Simulation summary

amorphous HfO<sub>2</sub> surface bearing 6.7 OH groups per nm², reaction [C2H5O]* + Hf(NEtMe)4 → NEtMe* + [C2H5O]Hf(NEtMe)3 (Hf(NEtMe)4 = tetrakis(ethylmethylamido)hafnium) at a full inhibitor layer of ethanol (bound by EtOH + OH* → C2H5O* + H2O; 5.9 per nm²), less one molecule per cell,, A = 1.19 nm², P = 10 Pa by transition-state theory on optB88-vdW//r²SCAN+rVV10 (remark: not checked against measurements; from a constrained structure, not a true saddle; one patch of a glass that a learned potential made; with estimated vibrations) => log10 of the reverse rate constant in s⁻¹ (250 °C) -3.2, log10 of the reaction probability per collision (250 °C) -17.5
bare TiN(100), reaction [C3H4F3S]* + MoCl5 → Cl* + [C3H4F3S]MoCl4 at a full inhibitor layer of CF3C2H4SH (bound by CF3C2H4SH → C3H4SF3* + ½ H2; 5.6 per nm²), less one molecule per cell,, 1.78 nm² cell by optB88-vdW//r²SCAN+rVV10 (remark: not checked against measurements; from a constrained structure, not a true saddle; the top may be a constrained point on the way into the layer) => transition-state energy (relative to the separated reactants) 0.68 eV
bare Cu(110), reaction [C6H6N]* + HfCl4 → Cl* + [C6H6N]HfCl3* at a full inhibitor layer of aniline (bound by aniline → C6H6N* + ½ H2; 3.7 per nm²), 1.08 nm² cell by optB88-vdW//r²SCAN+rVV10 (remark: not checked against measurements) => reaction energy (from the separated reactants to the adsorbed products) -0.67 eV
clean Ru(0001), reaction C7H5O* + H2 → benzaldehyde + H* at a full inhibitor layer of benzaldehyde (bound by benzaldehyde → C7H5O* + ½ H2; 2.5 per nm²), A = 1.57 nm², P = 10 Pa by transition-state theory on r²SCAN+rVV10 (remark: this method missed its lab check on layers' densities and losses; includes a rearrangement of the surface) => Arrhenius activation energy of the reaction from the adsorbed state (250 °C) 0.03 eV, log10 of the prefactor of the reaction from the adsorbed state in s⁻¹ (250 °C) 12.7, log10 of the rate constant of the reaction from the adsorbed state in s⁻¹ (250 °C) 12.4
dried non-crystalline SiO<sub>2</sub> featuring exposed, strained Si sites and free OH groups at an areal density of 1.4 nm⁻², reaction [C6H5N]H* + Hf(NMe2)4 → [C6H5N]Hf(NMe2)3* + HNMe2 (Hf(NMe2)4 = tetrakis(dimethylamido)hafnium) at a full inhibitor layer of aniline (bound by aniline → C6H6N* + H*; 1.4 per nm²), cell footprint 1.45 nm² by r²SCAN+rVV10 (remark: not checked against measurements; a higher saddle may lie on the way; an unconfirmed saddle; one patch of a glass that a learned potential made; the slab has a lower form) => transition-state energy (relative to the separated reactants) -0.38 eV, activation barrier (from the adsorbed state) 1.51 eV
clean W(110), reaction MoCl5 → MoCl4* + Cl* at a full inhibitor layer of 1-octanethiol (bound by OctSH → C8H17S* + ½ H2; 6.1 per nm²), A = 1.48 nm², P = 10 Pa by transition-state theory on r²SCAN+rVV10 (remark: not checked against measurements; from a constrained structure, not a true saddle; the adsorbed precursor is ionized, so this holds only at about one per cell; the top may be a constrained point on the way into the layer; with estimated vibrations) => log10 of the prefactor of the reaction from the adsorbed state in s⁻¹ (400 °C) 11.8, log10 of the rate constant of the reaction from the adsorbed state in s⁻¹ (400 °C) -23.6